Simulation summary

CsRbHCl in R3m by SevenNet-l3i5 (machine-learned potential) (remark: without LO-TO splitting) => top zone-centre optical mode 564 cm^-1
In2AsSb in I-42d, (110) surface, 6.7 Å film by LDA (remark: doubtful: it includes the strain energy of another functional's geometry) => surface energy γ 0.60 J m⁻²
ScPt2In in P4/mmm by PET-MAD-S 1.6 (machine-learned potential) (remark: without LO-TO splitting) => top zone-centre optical mode 278 cm^-1
WMo2VTe8 in P1, neutral tellurium antisite on the molybdenum site (site 1 of 2), 24-atom host supercell, chemical potentials taken from the elemental phases by rVV10 (remark: doubtful: it relaxed to a cell whose proportions differ from the given one's by over 8%) => ΔE_f 2.91 eV
Rh5Ni in P4/mmm, (110) slab, 5.7 Å thick by HSE06 (remark: doubtful: it includes the strain energy of another functional's geometry) => surface energy γ 2.58 J m⁻²
YAgZrS4 in Imma, selenium dopant on a sulfur site (next to 1 Ag, 2 Y and 1 Zr), on 1 of 16 sublattice sites by r2SCAN+D3(BJ)-ATM => calculated largest gap near E_F 0.823 eV, calculated gap between the highest occupied and lowest unoccupied levels 0.823 eV
CuNiZn2Si in P2/m by r²SCAN => density 7.036 g/cm^3, mean nearest-neighbour (NN) spacing 2.397 Å, length of lattice vector a 5.048 Å, lattice parameter b 3.901 Å, c lattice constant 6.737 Å, β (conventional cell) 90.19 deg
Al6PAs5 in C222, neutral aluminum vacancy (next to 4 As), periodic cell with 48 atoms by PBEsol (remark: doubtful: the moment doesn't fit the electron count, so bands are partly filled on this k-mesh) => net spin magnetic moment per cell 0.750 Bohr magnetons, highest spin magnetic moment among all atomic sites 0.123 Bohr magnetons